DFT results

Task: estimate the harmonic transition-state theory on RPBE//rev-vdW-DF2 result for the reaction CH3C(O)CHCCH* → CH2C(O)CHCCH* + H* on Sc/Si-terminated ScSi(010) (axes c < a < b).
Answer: base-10 logarithm of the forward reaction rate constant in s⁻¹ at 200 °C 0.2, base-10 logarithm of the forward reaction rate constant in s⁻¹ at 300 °C 2.2, base-10 logarithm of the forward reaction rate constant in s⁻¹ at 400 °C 3.7 and log10 of the backward rate constant in site⁻¹ s⁻¹ at 300 °C and unit coverages 5.1